Simulation summary

Task: estimate the r²SCAN+SOC result for Zn2Sn2AsBiSb2 (space group C2) (remark: doubtful: it includes the strain energy of another functional's geometry).
Answer: formation enthalpy -0.1 eV per atom

Q: What does DFT-HSE06 give for Y3NiLi2Al3 (space group P-62m) (remark: doubtful: it includes the strain energy of another functional's geometry)?
A: The formation enthalpy is -0.4 eV per atom.

Task: estimate the r²SCAN+SOC result for TaAu (space group P4/nmm) (remark: doubtful: it includes the strain energy of another functional's geometry).
Answer: formation enthalpy -0.1 eV per atom

Q: What does optB88-vdW give for Pd3Au (space group I4/mmm)?
A: The formation enthalpy is 0.0 eV per atom.

Q: What does DFT-r2SCAN give for Cd3Y6Al2In (space group Immm)?
A: The formation enthalpy is -0.5 eV per atom.

Task: estimate the rMS-RPBEl result for NbAuPd (space group Cmme) (remark: doubtful: it includes the strain energy of another functional's geometry).
Answer: formation enthalpy -0.2 eV per atom

Q: What does WC give for BaSrBi2S5 (space group Cm) (remark: doubtful: it includes the strain energy of another functional's geometry)?
A: The formation enthalpy is -1.1 eV per atom.

Q: What does HSE06+D3(BJ) give for VSn3Se8 (space group P2/m) (remark: doubtful: it relaxed to a cell whose proportions differ from the given one's by over 8%)?
A: The formation enthalpy is -0.5 eV per atom.

Q: What does DFT-PBEsol give for SrZn2PtGe (space group I4mm)?
A: The formation enthalpy is -0.6 eV per atom.

Task: estimate the DFT-PBEsol result for Ag4SiGeSe5S (space group Cm).
Answer: formation enthalpy -0.2 eV per atom

Q: What does DFT-r2SCAN give for Ti4IrAu (space group P4/mmm)?
A: The formation enthalpy is -0.6 eV per atom.

Task: estimate the HSE06+D3(BJ) result for HfTi2Se6 (space group R-3).
Answer: formation enthalpy -1.4 eV per atom

Task: estimate the DFT-PBEsol result for W2MoSi6 (space group C222).
Answer: formation enthalpy -0.4 eV per atom

Q: What does RPA@PBEsol give for MnPtCu2 (space group I4/mmm) (remark: doubtful: it includes the strain energy of another functional's geometry)?
A: The formation enthalpy is -0.3 eV per atom.

Task: estimate the DFT-r2SCAN result for LuAg2GaS4 (space group I-4).
Answer: formation enthalpy -1.0 eV per atom

Q: What does BLYP give for PbMgC2O6 (space group R-3)?
A: The formation enthalpy is -1.8 eV per atom.

Task: estimate the PET-OMAD-S (machine-learned potential) result for Ga2AlB2Sb5 (space group R3m).
Answer: formation enthalpy 0.2 eV per atom

Q: What does DFT (LDA) give for NiSn2 (space group Fm-3m) (remark: doubtful: it includes the strain energy of another functional's geometry)?
A: The formation enthalpy is -0.2 eV per atom.

Task: estimate the DFT (LDA) result for Ti4Bi2SbAs5 (space group Pm).
Answer: formation enthalpy -0.5 eV per atom

Task: estimate the vdW-DF-cx result for Sc2NbVO7 (space group Cm) (remark: doubtful: it includes the strain energy of another functional's geometry).
Answer: formation enthalpy -3.1 eV per atom

Q: What does MACE-MPA-0 (machine-learned potential) give for Pt3Cu2Ge (space group Cmmm)?
A: The formation enthalpy is -0.3 eV per atom.

Q: What does DFT-PBEsol give for GaAl3P3Sb (space group R3m)?
A: The formation enthalpy is -0.4 eV per atom.

Task: estimate the DFT-HSE06 result for NiIn2SnBi (space group P3m1).
Answer: formation enthalpy 0.0 eV per atom

Task: estimate the r²SCAN+SOC result for HfTiSi (space group P4/nmm).
Answer: formation enthalpy -0.8 eV per atom

Task: estimate the DFT-PBEsol result for KTlS (space group P3m1).
Answer: formation enthalpy -0.7 eV per atom

Q: What does DFT-HSE06 give for Ir2CoAl4 (space group R-3m)?
A: The formation enthalpy is -0.8 eV per atom.

Task: estimate the DFT-PBEsol result for Ga3AlN2P2 (space group P3m1).
Answer: formation enthalpy -0.4 eV per atom

Q: What does DFT-HSE06 give for SrCa2AgN (space group P4/mmm) (remark: doubtful: it includes the strain energy of another functional's geometry)?
A: The formation enthalpy is -0.4 eV per atom.

Task: estimate the DFT-HSE06 result for Mg2SnO4 (space group Imma).
Answer: formation enthalpy -2.3 eV per atom

Q: What does vdW-DF-C09 give for CaMg2H6 (space group P4/mmm)?
A: The formation enthalpy is -0.4 eV per atom.

Task: estimate the DFT (LDA) result for Hf2NbSe6 (space group R-3).
Answer: formation enthalpy -1.1 eV per atom

Task: estimate the MS0 result for HfZrTa2Ge2 (space group I4mm) (remark: doubtful: it includes the strain energy of another functional's geometry).
Answer: formation enthalpy -0.7 eV per atom